Computed values

| Compound | Space group | Functional | E_form [eV/atom] |
|---|---|---|---|
| In₂Nb₂C | R3̄m, No. 166 | r²SCAN | -0.42 |